DFT results

1. Co$_{12}$Fe$_{2}$La$_{2}$Zn$_{3}$ in Cm, #8: r2SCAN theoretical density 8.18 g/cm^3, energy above the convex hull of competing phases 104 meV per atom, atomisation energy per atom 4.17 eV atom⁻¹, density of states at the Fermi level 0.55 per eV per atom
2. ordered CuI$_{0.25}$Br$_{0.75}$ in Amm2, #38: r2SCAN+rVV10 theoretical density 5.43 g/cm^3, atomisation energy per atom 3.05 eV atom⁻¹